Computed values

Calculations on the In<sub>Al</sub> defect in L12 uranium trialuminide (1 of 24 replaced) with GGA-PBEsol (remark: not the ground state) yield a unit-cell parameter a of 4.234 Å, an average of the 12 shortest interatomic distances from the doping site of 3.038 Å and a relative variation of the volume per atom of 1.175 %.

With PET-MAD-S 1.6 (machine-learned potential), we obtain for the (10-11) surface of Ta7V6 (space group R-3m) (8.6 Å film) a surface energy per unit area of 2.84 J/m².

With HISS, we obtain for Ni substituting for Si in Ti10Ge3Si3 (space group P-62m) (1 in 6) a N(E) within ~0.4 eV of E<sub>F</sub> of 0.417 states/eV per atom.

With GGA-PBEsol, we obtain for monoclinic Zr<sub>3</sub>Ti<sub>5</sub>Si<sub>8</sub> (space group Pm, no. 6) a N(E) within ~0.4 eV of E<sub>F</sub> of 0.377 states/eV per atom.

With HSE06, we obtain for a neutral Mo vacancy (site 2 of 4) in Mo2STe3 (space group Pmm2) (24-atom cell) a calculated HOMO-LUMO energy gap ΔE<sub>HL</sub> of 0.026 eV.

Calculations on rhombohedral Ca<sub>2</sub>Pd<sub>6</sub>Si (space group R-3m, no. 166) with mBEEF (remark: doubtful: it includes the strain energy of another functional's geometry) yield a formation enthalpy of -0.82 eV atom⁻¹.

Calculations on tetragonal Li<sub>6</sub>S<sub>2</sub>Se(101) surface (space group I4/mmm, no. 139) (7.9 Å slab) with LDA yield an ionization potential (IP) of 5.23 eV.

Calculations on a neutral In vacancy (site 2 of 2) in Zr12In3Ga (space group P4/mmm) (32-atom cell, from the pure elements) with r²SCAN yield a ΔE<sub>f</sub> of 3.94 eV.

Calculations on the N<sub>S</sub> defect (next to 1 Mg and 3 Zn) in orthorhombic MgZn<sub>2</sub>S<sub>3</sub> (space group Pmn2<sub>1</sub>, no. 31) (1 of 12 replaced) with HSE06 yield a calculated max. energy gap near E<sub>F</sub> of 3.250 eV and a calculated HOMO-LUMO energy gap ΔE<sub>HL</sub> of 0.000 eV.

Calculations on tetragonal Rh<sub>3</sub>CuGa<sub>4</sub>(100) surface (space group I4/mmm, no. 139) (10.1 Å slab) with HSE06 yield a calculated energy band gap of 0.00 eV.

Calculations on the In<sub>Pd</sub> defect (4-fold site) in orthorhombic Y<sub>2</sub>Pd<sub>3</sub>RhGe<sub>4</sub> (space group C222, no. 21) (1 of 9 replaced) with r²SCAN yield a unit-cell parameter a of 5.800 Å, a length of lattice vector b of 5.838 Å, a c of 10.81 Å, an average of the 4 shortest interatomic distances from the doping site of 2.651 Å and a relative variation of the volume per atom of 1.644 %.

Calculations on monoclinic SnNi<sub>2</sub>SeS<sub>2</sub> (space group C2/m, no. 12) with LDA (remark: doubtful: it includes the strain energy of another functional's geometry) yield a formation enthalpy of -0.47 eV atom⁻¹.

With HSE06, we obtain for Cl substituting for O in Cs3TeO4F (space group P-43m) (1 in 16) (remark: doubtful) a calculated max. energy gap near E<sub>F</sub> of 1.752 eV.

With rMS-RPBEl, we obtain for rhombohedral CaPdCuGa(11-20) surface (space group R3m, no. 160) (17.1 Å slab) a calculated energy band gap of 0.00 eV.

Calculations on Pt substituting for Zn (site 2 of 2) in ZnAs2 (space group P21/c) (1 in 8) with MS1 (remark: doubtful: it includes the strain energy of another functional's geometry) yield a substitution energy E<sub>sub</sub> of 0.60 eV.

With HSE06, we obtain for InGa3AsPSb2 (space group I212121) a volume per atom of 26.5 Å^3/atom.

With LDA, we obtain for the As<sub>P</sub> defect in triclinic BaIr<sub>8</sub>P<sub>4</sub> (space group P-1, no. 2) (1 of 8 replaced) (remark: doubtful: it includes the strain energy of another functional's geometry) a substitution energy E<sub>sub</sub> of 1.34 eV.

Calculations on tetragonal B<sub>2</sub>NP(100) surface (space group P-4m2, no. 115) (4.3 Å slab) with PET-OMat-S (machine-learned potential) yield a surface energy per unit area of 1.62 J/m².

With EV93, we obtain for Au substituting for W in WO3 (space group P-421m) (25% Au) (remark: doubtful: the moment doesn't fit the electron count, so bands are partly filled on this k-mesh) a total spin moment m<sub>s</sub> of the cell of 0.590 μB and a maximum site-projected spin moment of 0.202 μB.

Calculations on Se substituting for Br in AcHBrI (space group R3m) (1 in 7) with DD-r2SCANH yield a calculated max. energy gap near E<sub>F</sub> of 3.409 eV, a total spin moment m<sub>s</sub> of the cell of 1 μB and a maximum site-projected spin moment of 0.486 μB.

Calculations on Lu_La in AlMnLa3S7 (space group P6_3, no. 173) (1 of 6 replaced) with HSE06 (remark: not the ground state) yield a substitution energy E<sub>sub</sub> of 0.91 eV.

With r2SCAN+rVV10, we obtain for the Mn<sub>Nb</sub> defect in cubic perovskite BaNbO<sub>3</sub> (12.5% Mn doping) a N(E) within ~0.4 eV of E<sub>F</sub> of 0.237 states/eV per atom, a spin polarization near E<sub>F</sub> of -20.65 % and a maximum site-projected spin moment of 4.237 μB.

Calculations on a neutral Mo vacancy (site 5 of 6) in NbMo11Al4 (space group Amm2) (32-atom cell, from the pure elements) with r2SCAN+SOC (remark: doubtful: it includes the strain energy of another functional's geometry) yield a ΔE<sub>f</sub> of 3.88 eV.

Calculations on the (010) surface plane of monoclinic ZnWO<sub>4</sub> (zinc tungstate) (space group P2<sub>1</sub>/c, no. 14) (11.7 Å slab) with HSE06 yield a conduction band minimum below the vacuum level of 4.49 eV.

With SCAN+rVV10, we obtain for the Fe<sub>Zn</sub> defect in ilmenite-type zinc metasilicate (space group R-3, no. 148) (1 of 8 replaced) a total spin moment m<sub>s</sub> of the cell of 4 μB and a maximum site-projected spin moment of 3.632 μB.

With SCAN, we obtain for the neutral Vac<sub>Sn</sub> defect in orthorhombic SnSi<sub>3</sub>Ge<sub>4</sub> (space group Fmm2, no. 42) (32-atom host supercell, chemical potentials taken from the elemental phases) (remark: doubtful: it includes the strain energy of another functional's geometry) a ΔE<sub>f</sub> of 2.89 eV.

Calculations on the As<sub>Te</sub> defect (site 4 of 4) in monoclinic Cd<sub>5</sub>STe<sub>4</sub> (space group Cm, no. 8) (1 of 12 replaced) with r²SCAN yield a unit-cell parameter a of 14.98 Å, a length of lattice vector b of 4.500 Å, a c of 11.08 Å, an average of the 4 shortest interatomic distances from the doping site of 2.595 Å and a relative variation of the volume per atom of -1.583 %.

With HISS, we obtain for YFeF6 (space group C2/m) a magnetic moment per atom of 0.62 Bohr magnetons per atom.

Calculations on rhombohedral Al<sub>4</sub>Zr<sub>2</sub>C<sub>5</sub> (space group R-3m, no. 166) with HSE06 yield a N(E) within ~0.4 eV of E<sub>F</sub> of 0.118 states/eV per atom.

With PBEsol+D3(BJ), we obtain for MgZnGa (space group P-6m2) (remark: doubtful: it includes the strain energy of another functional's geometry) a formation enthalpy of -0.12 eV atom⁻¹.

With r²SCAN, we obtain for the Co<sub>Nb</sub> defect in cubic triniobium tin (1 of 24 replaced) a unit-cell parameter a of 5.280 Å, an average of the 14 shortest interatomic distances from the doping site of 3.057 Å and a relative variation of the volume per atom of -1.373 %.

Calculations on the neutral Sn<sub>In</sub> defect (site 3 of 3) in monoclinic Au<sub>4</sub>In<sub>3</sub>Sn<sub>3</sub>Sb<sub>2</sub> (space group Cm, no. 8) (36-atom host supercell, chemical potentials taken from the elemental phases) with r2SCAN+SOC (remark: doubtful: it includes the strain energy of another functional's geometry) yield a ΔE<sub>f</sub> of 0.42 eV.